Formula	Symmetry	Case	Method	Remark	Result
AlGaInN3	P3m1	-	PW91	-	formation energy from the elements -0.66 eV per atom
SnZrPb2O6	P4/mmm	-	PBE	-	density ρ 8.388 g/cm3; mean nearest-neighbour distance 2.231 Å; unit-cell edge length a 4.161 Å; length of lattice vector c 8.236 Å; average distance from the Sn site to its 6 nearest neighbors 2.065 Å
Te4Se5	P1	+0.75% biaxial strain in the (100) plane	PBEsol	-	calculated energy gap 0.00 eV
Ge4N4OS	Cm	-2% biaxial strain in the (001) plane	vdW-DF-cx	-	calculated Eg (direct) 3.059 eV
pyrite-type CdSe2	-	-	GLLB-SC	-	calculated energy gap 1.33 eV
CoFe3	Pmm2	-	PBEsol	-	volume 9.8 Å³ per atom
ordered CaHf0.5Zr0.5O3	I4/m	-	revTPSS	doubtful: it includes the strain energy of another functional's geometry	formation energy from the elements -3.33 eV per atom
Cu3MgO4	P-43m	at 16 GPa	CHGNet 0.3.0 (machine-learned potential)	-	volume 10.7 Å³ per atom
AlScYN3	P3m1	-	HSE06	-	calculated energy gap 1.38 eV
Hg7Mn4Eu13	R3m	-	PBE+U	-	magnetization M 3.40 μ_B/atom
Zn2AsBr	P3m1	-	LDA	doubtful	elastic stiffness c44 8.69 GPa; νH 0.437
ordered Sn0.5Ge0.5F4	C2/m	+2% uniaxial strain along [010]	LDA	-	volume 11.7 Å³ per atom
NbZrBa2O6	P4/mmm	-	SevenNet-0 (machine-learned potential)	without LO-TO splitting	highest phonon wavenumber at q = 0 (without LO–TO splitting) 595 cm-1
ordered Sn0.1Si0.9	R3m	-	PBEsol	-	calculated energy gap 0.00 eV
InNaSe2	R-3m	+1.2% uniaxial strain along [1-100]	HSE06@PBE	-	calculated energy gap 1.76 eV
W3NbS4Se4	Pm	-0.75% uniaxial strain along [010]	PBE+D3(BJ)	-	density of states N(E) averaged over approximately EF ± 0.4 eV 0.257 states/eV per atom; ΔE vs. the undeformed cell 0.708 meV/atom; longitudinal stress in uniaxial tension (+) or compression (−) -1.502 GPa